Calculated properties

Ba6Pd2I3Br (C2/m) was studied in r2SCAN+rVV10, where its nearest neighbours (Ba–Pd) equals 3.16 Å, its nearest neighbours (Ba–Br) equals 3.36 Å and its nearest neighbours (Ba–I) equals 3.54 Å. Ca2Au4Ga3Sb (P-4m2) was studied in DFT (r2SCAN), where its nearest neighbours (Au–Ga) equals 2.48 Å, its nearest neighbours (Au–Sb) equals 2.77 Å and its nearest neighbours (Ca–Au) equals 3.36 Å. Within DFT (r2SCAN), CoIr3 (Pmmn) is found to have a nearest neighbours (Co–Ir) of 2.65 Å and a nearest neighbours (Ir–Ir) of 2.65 Å. Mn3NiIr4 (Pmmm) was studied in DFT (r2SCAN), where its nearest neighbours (Mn–Ir) equals 2.61 Å and its nearest neighbours (Ni–Ir) equals 2.62 Å. BaGa4Sn12 (Im-3) was studied in DFT (r2SCAN), where its nearest neighbours (Ga–Sn) equals 2.81 Å and its nearest neighbours (Ba–Sn) equals 3.77 Å. Within DFT (r2SCAN), Y3Rh2Zn9 (Immm) is found to have a nearest neighbours (Zn–Zn) of 2.51 Å, a nearest neighbours (Rh–Zn) of 2.58 Å, a nearest neighbours (Y–Rh) of 2.95 Å and a nearest neighbours (Y–Zn) of 2.96 Å. the V-Mo-Al compound V2Mo2Al (C2/m) was studied in DFT (r2SCAN), where its nearest neighbours (V–V) equals 2.51 Å, its nearest neighbours (Mo–Mo) equals 2.52 Å, its nearest neighbours (V–Mo) equals 2.59 Å and its nearest neighbours (V–Al) equals 2.68 Å. the Mo-Cr-Mn compound MoCrMn (Imma) was studied in DFT (r2SCAN), where its nearest neighbours (Cr–Cr) equals 2.36 Å, its nearest neighbours (Cr–Mn) equals 2.39 Å and its nearest neighbours (Mo–Cr) equals 2.79 Å.